Simulation summary

## Cr2O3 [R-3c, No. 167]
HSE06 results
net magnetization: 0.00 Bohr magnetons per atom

## wurtzite AlN [P63mc], -2% biaxial strain in the (0001) plane
PBEsol results
lowest optical phonon frequency at Γ (imaginary shown as negative): 226.5 1/cm
mean clamped-ion dielectric constant: 4.527
experiment: unstrained AlN (P63mc): electronic permittivity 4.6

## NbV3O8 [Cmmm]
PBEsol results
heat of formation: -2.51 eV atom⁻¹

## Hf3NbN4 [Pm-3m, No. 221]
SevenNet-l3i5 (machine-learned potential) results
Hill shear modulus: 101.5 GPa
modulus of elasticity (Hill average): 270.6 GPa
C11: 490.1 GPa
C12: 161.3 GPa
C44: 72.68 GPa
Voigt-Reuss-Hill Poisson ratio ν_VRH: 0.334